DFT results

Y2Sc2AlN5 (C2/m) was studied in PBEsol, where its computed direct band gap equals 0.994 eV.

Within r2SCAN+SOC, a (100)-oriented surface of Rh3In (I4/mmm) (3.9 Å slab) is found to have a density of electronic states g(E) within roughly 0.2 eV on either side of the Fermi level of 1.387 states/eV per atom.